a free-standing (011) film of 8 cation layers cut from monoclinic (P21/c) HfO2 (at -3% biaxial strain, bare) was studied in one-shot HSE06 on r2SCAN+rVV10 orbitals and geometries (remark: not checked against measurements; the k-mesh can miss a band edge), where its mean IE of the two faces equals 8.10 eV, its depth of the conduction band minimum below the vacuum level, averaged over both faces equals 2.22 eV and its theoretical band gap (counting any surface states) equals 5.87 eV.
Within HSE06 on r2SCAN+rVV10 geometries, a free-standing (010) slab of monoclinic (P21/c) Hf0.5Zr0.5O2 with 8 cation layers (bare, with alternating planes of hafnium and zirconium) (remark: this method missed its lab check; the k-mesh can miss a band edge) is found to have a bulk-referenced ionization potential on the side with the higher vacuum level of 8.92 eV and an ionization energy (IE) from the bulk VBM to the lower of the two faces' vacuum levels of 8.88 eV.
a free-standing ZrO2 slab (parent phase: polar orthorhombic Pca21, orientation: (011), cation layers: 12) (polar c axis, F⁻ adsorption on the positive face and F-for-O substitution on the negative face, 1 of each per 38 Å² surface cell) was studied in one-shot HSE06 on r2SCAN+rVV10 orbitals and geometries (remark: not checked against measurements; the k-mesh can miss a band edge), where its ionization energy at the positive polar face equals 8.91 eV, its ionization energy of the negative polar surface equals 6.82 eV, its P+ surface electron affinity equals 3.90 eV, its depth of the conduction band minimum below the vacuum level of the negative polar face equals 1.82 eV and its theoretical band gap (counting any surface states) equals 5.01 eV.